Ba11P10 (Immm) | r2SCAN+rVV10 | theoretical minimum direct energy gap 0.87 eV
Sc2RhAu (P4/mmm, tetragonal) | r2SCAN meta-GGA | volume 18 A^3/atom